Crystal, Case, Functional, Remark, Result
amorphous Si3N4 with 4.3 NH2 and 4.3 NH per nm², "reaction Mo(CO)6 → MoC6O6(NH2)* (in which the surface's Si-N bond parts, with what it took from the surface in brackets) at a full inhibitor layer of pivalic acid (bound by tBuCOOH + NH2* → C5H9O2* + NH3; 3.4 per nm²), 1.16 nm² cell", ωB97M-V//r2SCAN+rVV10, "not checked against measurements; from a constrained structure, not a true saddle; its edge-sharing tetrahedra may be unusually reactive; one patch of a glass that a learned potential made; the slab has a lower form", "ETS − E(separated reactants) 4.66 eV; activation barrier from the adsorbed state 5.08 eV; ΔETS, inhibited minus uninhibited surface, each at its best site 3.50 eV"
bare Ru(0001) slab, "reaction [C6H17N2Si]* + TiCl4 → Cl* + [C6H17N2Si]TiCl3* at a full inhibitor layer of bis(dimethylamino)dimethylsilane (bound by SiMe2(NMe2)2 → SiC6H17N2* + ½ H2; 1.9 per nm²), lateral cell area: 1.57 nm²", rev-vdW-DF2//r2SCAN+rVV10, "not checked against measurements; from a constrained structure, not a true saddle", ETS − E(separated reactants) -0.32 eV
amorphous SiO2 with 4.1 OH per nm², "reaction O-[C3H9Si]* + ZnEt2 → O-ZnEt* + [C3H9Si]Et (ZnEt2 = diethylzinc) at a full inhibitor layer of (dimethylamino)trimethylsilane (bound by SiMe3(NMe2) + H* → SiC3H9* + C2H7N; 2.8 per nm²), less one molecule per cell,, 1.45 nm² cell", HSE06-D3(BJ)//r2SCAN+rVV10, not checked against measurements; one patch of a glass that a learned potential made; the slab has a lower form, "ETS − E(separated reactants) 1.58 eV; activation barrier from the adsorbed state 2.35 eV; reaction energy to the adsorbed products, relative to the separated reactants -0.47 eV; overall energy change of reaction from isolated reactants to isolated products 0.19 eV"
bare W(110) slab, "reaction [C5H14NSi]* + Hf(OtBu)4 → OtBu* + [C5H14NSi]Hf(OtBu)3* (Hf(OtBu)4 = tetrakis(tert-butoxo)hafnium) at a full inhibitor layer of (dimethylamino)trimethylsilane (bound by SiMe3(NMe2) → SiC5H14N* + ½ H2; 2.0 per nm²), lateral cell area: 1.48 nm²", rev-vdW-DF2//r2SCAN+rVV10, "not checked against measurements; from a constrained structure, not a true saddle", ETS − E(separated reactants) 2.55 eV; activation barrier from the adsorbed state 3.19 eV